{"formula": "reaction Co(iPr-amd)* → Co(CH3CH(CH2)NC(CH3)NCH(CH3)CH3)* + H* on Co/Si-terminated CoSi(100)", "case": "iPr-amd: N,N'-diisopropylacetamidinate", "xc": "rev-vdW-DF2", "C-H bond length in the transition state (breaking bond) [Å]": 1.66, "modulus of the imaginary harmonic frequency of the transition structure on a rigid slab [cm-1]": 851, "net QTAIM charge on the adsorbate in the transition state [e]": -0.57, "ZPE(TS) − ZPE(reactant state) [eV]": -0.19}
{"formula": "the reaction cyclo[CH2CHCHCHCHCH]* → C6H6* + H* on Ni(111)", "xc": "rev-vdW-DF2", "C-H bond length in the transition state (breaking bond) [Å]": 1.47, "modulus of the imaginary harmonic frequency of the transition structure on a rigid slab [cm-1]": 962, "net QTAIM charge on the adsorbate in the transition state [e]": -0.34, "ZPE(TS) − ZPE(reactant state) [eV]": -0.13}
{"formula": "the reaction Ru(chd)(CO)3* → Ru(cyclo[CH2CHCHCHCHCH])(CO)3* + H* on Ru(0001) precovered with 7.5 H per nm²", "case": "1.59 nm² cell, chd: 1,3-cyclohexadiene", "xc": "rev-vdW-DF2", "C-H bond length in the transition state (breaking bond) [Å]": 1.46, "modulus of the imaginary harmonic frequency of the transition structure on a rigid slab [cm-1]": 855, "net QTAIM charge on the adsorbate in the transition state [e]": -0.96, "ZPE(TS) − ZPE(reactant state) [eV]": -0.23}
{"formula": "CH2CC(O)CHCCC* → CHCC(O)CHCCC* + H* on Ir(211)", "xc": "rev-vdW-DF2", "C-H bond length in the transition state (breaking bond) [Å]": 1.45, "modulus of the imaginary harmonic frequency of the transition structure on a rigid slab [cm-1]": 803, "net QTAIM charge on the adsorbate in the transition state [e]": -0.90, "ZPE(TS) − ZPE(reactant state) [eV]": -0.15}
{"formula": "c-[C(CHCH2)CHCH(O)CHCHCH]* + O* → c-[C(CCH2)CHCH(O)CHCHCH]* + OH* on Mo(111)", "xc": "rev-vdW-DF2", "C-H bond length in the transition state (breaking bond) [Å]": 1.49, "H-O bond length in the transition state (forming bond) [Å]": 1.25, "modulus of the imaginary harmonic frequency of the transition structure on a rigid slab [cm-1]": 1515, "net QTAIM charge on the adsorbate in the transition state [e]": -2.93, "ZPE(TS) − ZPE(reactant state) [eV]": -0.13}
{"formula": "reaction cyclo[C(CH3)CH2CH2CHCH]* → MeCpH* + H* on Si-terminated PtSi(011) (axes b < a < c)", "case": "MeCpH: 1-methylcyclopentadiene", "xc": "rev-vdW-DF2", "C-H bond length in the transition state (breaking bond) [Å]": 1.68, "modulus of the imaginary harmonic frequency of the transition structure on a rigid slab [cm-1]": 599, "net QTAIM charge on the adsorbate in the transition state [e]": -0.83, "ZPE(TS) − ZPE(reactant state) [eV]": -0.17}
{"formula": "decomposition step of surface-bound cyclic C(CHC)CCHCHCH to cyclic C(CHC)CCCHCH plus adsorbed H on Rh(211)", "xc": "rev-vdW-DF2", "C-H bond length in the transition state (breaking bond) [Å]": 1.57, "modulus of the imaginary harmonic frequency of the transition structure on a rigid slab [cm-1]": 794, "net QTAIM charge on the adsorbate in the transition state [e]": -0.80, "ZPE(TS) − ZPE(reactant state) [eV]": -0.16}
{"formula": "reaction Co(Cp)* → Co(cyclo[CCHCHCHCH])* + H* on Al/Co-terminated CoAl(110)", "xc": "rev-vdW-DF2", "C-H bond length in the transition state (breaking bond) [Å]": 1.55, "modulus of the imaginary harmonic frequency of the transition structure on a rigid slab [cm-1]": 948, "net QTAIM charge on the adsorbate in the transition state [e]": -0.72, "ZPE(TS) − ZPE(reactant state) [eV]": -0.18}
{"formula": "surface reaction C2H4(ads) + O(ads) → CH2CH(ads) + OH(ads) on W(110)", "xc": "rev-vdW-DF2", "C-H bond length in the transition state (breaking bond) [Å]": 1.66, "H-O bond length in the transition state (forming bond) [Å]": 1.28, "modulus of the imaginary harmonic frequency of the transition structure on a rigid slab [cm-1]": 1493, "net QTAIM charge on the adsorbate in the transition state [e]": -1.79, "ZPE(TS) − ZPE(reactant state) [eV]": -0.14}
{"formula": "elementary step CHCHCHC* + * → CCHCHC* + H* on NbSi2(10-12) with Si termination", "xc": "rev-vdW-DF2", "C-H bond length in the transition state (breaking bond) [Å]": 1.56, "modulus of the imaginary harmonic frequency of the transition structure on a rigid slab [cm-1]": 1120, "net QTAIM charge on the adsorbate in the transition state [e]": -2.88, "ZPE(TS) − ZPE(reactant state) [eV]": -0.14}
{"formula": "the reaction C2H6* → C2H5* + H* on Al/Rh-terminated RhAl(110)", "xc": "rev-vdW-DF2", "C-H bond length in the transition state (breaking bond) [Å]": 1.64, "modulus of the imaginary harmonic frequency of the transition structure on a rigid slab [cm-1]": 933, "net QTAIM charge on the adsorbate in the transition state [e]": -0.12, "ZPE(TS) − ZPE(reactant state) [eV]": -0.14}